## RaCrF4 (space group I4/mcm)
r2SCAN+U results
number of electrons in occupied 3d states per Cr atom: 4.3
chromium 3d band centre (filled states only, valence band top at zero): -0.84 eV
number of electrons in occupied 2p states per F atom: 5.8
fluorine 2p band centre (filled states only, valence band top at zero): -4.52 eV

## Sr3Ir2In3 (space group Cmcm)
DFT (r2SCAN) results
average Bader charge of Sr: 1.33 e
average Bader charge of Ir: -1.66 e
average Bader charge of In: -0.22 e